{"formula": "CuCd₂GaSe₄", "sg": "I4̄, No. 82", "case": "-3.6% equibiaxial strain in (110)", "xc": "DFT (PBEsol)", "remark": "doubtful: the gap is so narrow that the bands may be crossed or inverted", "calculated minimum direct band gap [eV]": 0.067}
{"formula": "AgCN (silver(I) cyanide)", "sg": "P6mm, No. 183", "xc": "GW (G₀W₀@r²SCAN)", "calculated minimum direct band gap [eV]": 3.677}
{"formula": "MgScZn4", "sg": "Pmmm", "xc": "DFT (r2SCAN)", "atomic volume [A^3/atom]": 17}
{"formula": "ordered CaSe₀.₈Te₀.₂", "sg": "I4/m, No. 87", "xc": "DFT (PBEsol)", "C13 [GPa]": 17.58, "C33 [GPa]": 110.9, "C44 [GPa]": 24.83, "νH": 0.230, "aggregate compressional wave velocity VP [km s⁻¹]": 4.774, "isotropic aggregate VS [km s⁻¹]": 2.826}
{"formula": "BaZrAs2O8", "sg": "P-3", "xc": "SevenNet-0 (machine-learned potential)", "remark": "without LO-TO splitting", "highest-frequency Γ mode without LO–TO splitting [cm⁻¹]": 910}
{"formula": "ordered PtTe₁.₅S₀.₅", "sg": "P3̄m1, No. 164", "xc": "HSE06+D3(BJ)", "incompressibility [GPa]": 76}
{"formula": "Pb₂CdSnTe₄", "sg": "P4mm, No. 99", "case": "-0.8% equibiaxial strain in (110)", "xc": "DFT (r2SCAN)", "strain component in the direction normal to (110) [%]": 0.165}
{"formula": "Pd₂AgAl", "sg": "P4/mmm, No. 123", "xc": "PET-OMAD-S (machine-learned potential)", "incompressibility [GPa]": 148}